{"compound": "CoMo₃Ni₂Si₃ (010) surface", "space_group": "Imm2, No. 44", "system": "4.0 Å thin film", "method": "HSE", "remark": "doubtful: it includes the strain energy of another functional's geometry", "surface energy [J/m2]": 2.05}
{"compound": "AsIn₅Sb₄ (100) surface", "space_group": "I4̄, No. 82", "system": "5.1 Å thin film", "method": "HISS+SOC", "ionization energy [eV]": 4.78}
{"compound": "Hf2Zr2NbS10", "space_group": "P-3m1", "method": "rVV10", "density of states within about 0.4 eV of the Fermi level [states/eV per atom]": 0.224}
{"compound": "Ag₃AsCa₃Sb₂", "space_group": "P6̄2m, No. 189", "method": "r²SCAN", "formation energy [eV/atom]": -0.82}
{"compound": "MgLaCu2Si2", "space_group": "C2/m", "system": "neutral La vacancy, 24-atom cell", "method": "LDA", "density of states within about 0.4 eV of the Fermi level [states/eV per atom]": 0.385}
{"compound": "Sb₂Sc₂Se₃Te₃", "system": "two-dimensional (2D) nanosheet", "method": "v2-sregTM", "remark": "doubtful", "electron affinity [eV]": 4.17}
{"compound": "SnAu", "space_group": "Pm-3m", "system": "(110) surface, 9.9 Å film", "method": "PBEsol+D3(BJ)", "work function [eV]": 4.32}
{"compound": "AuNi₂Zn", "system": "film with its surfaces parallel to the (100) planes, thickness t ≈ 8 Å (ordered-cell indices), Pt substitution at the outermost Au sites", "method": "HSE12s", "remark": "doubtful: the cells may be in different spin or electronic states, so their differences needn't come from the stated change", "work function [eV]": 4.64}